{"compound": "hexagonal delafossite ScCuO2", "system": "niobium-for-copper substitution (Nb(Cu)), 1 in 8", "method": "HSE06", "substitution energy [eV]": 1.85}
{"compound": "A15 Mo3Si", "space_group": "No. 223", "system": "palladium-for-silicon substitution (Pd(Si)), 1 in 8", "method": "r2SCAN", "substitution energy [eV]": 1.46}
{"compound": "PtS", "space_group": "No. 84", "system": "silver-for-platinum substitution (Ag(Pt)) (site 2 of 3), 1 in 16", "method": "r2SCAN", "substitution energy [eV]": 1.02}
{"compound": "MoNi9Al2", "space_group": "No. 123", "system": "iron-for-nickel substitution (Fe(Ni)) (site 3 of 4), 1 in 36", "method": "r²SCAN+rVV10", "remark": "doubtful: it includes the strain energy of another functional's geometry", "substitution energy [eV]": 0.60}